Task: estimate the r2SCAN molecular dynamics result for the recoil ejection of Si(OH) from the surface of Si(100)-(2×1), with one OH and one H on each dimer, and every OH on the same side of the row (single trajectory, recoil energy 8.674 eV, whole Si(OH) group kicked along the outward surface normal, 3 Si–Si bonds to the surface, group's Si atom 2.04 Å below the topmost atom, 1.18 nm² cell, 0 K).
Answer: kinetic energy of the Si(OH) along the normal (at 101.46 fs) 0.98 eV and kinetic energy of the Si(OH) along the normal (at 127.64 fs) 0.70 eV